Simulation summary

single molecule of F2(HO)Si-OCF3
functional: CCSD(T) at the basis limit
Si-O bond energy: 6.017 eV
reaction energy with an F atom: -1.176 eV
reaction energy with a CF radical: -2.428 eV